First-principles data

Q: What does PET-OMat-S (machine-learned potential) give for AsHgNaSb3Sc3 (R3m)?
A: The ΔE_f is -0.35 eV/atom.